According to r²SCAN+rVV10, BaMgHgP2 (P3m1) has a total magnetic moment per atom of 0.00 μB per atom.
According to r²SCAN+rVV10, TaMoTe4 (Pmn2_1) has a total magnetic moment per atom of 0.00 μB per atom.
At the r2SCAN level, NaBaN (P4/mmm) (remark: the magnetic order is undecided) shows a total magnetic moment per atom of 0.00 μB per atom.
At the r2SCAN level, RbMgBe2F7 (R-3m) shows a total magnetic moment per atom of 0.00 μB per atom.
According to r2SCAN, NbTcO4 (P-42_1m) has a total magnetic moment per atom of 0.00 μB per atom.
According to r2SCAN, Cs3Ta2Te6 (C222) has a total magnetic moment per atom of 0.00 μB per atom.
At the r²SCAN+U level, LiFeF4 (Cm) shows a total magnetic moment per atom of 0.00 μB per atom.
At the r2SCAN level, Hf2NbWN2 (P4mm) shows a total magnetic moment per atom of 0.00 μB per atom.
At the r2SCAN level, ZrVCo4Ga2 (P4/mmm) shows a total magnetic moment per atom of 0.00 μB per atom.
At the r²SCAN+rVV10 level, HgB2O4 (P2_1/c) shows a total magnetic moment per atom of 0.00 μB per atom.
At the PBE level, Zr2Ni2InSb (P-4m2) shows a total magnetic moment per atom of 0.00 μB per atom.
According to PBE, CsBaLuCl6 (P312) has a total magnetic moment per atom of 0.00 μB per atom.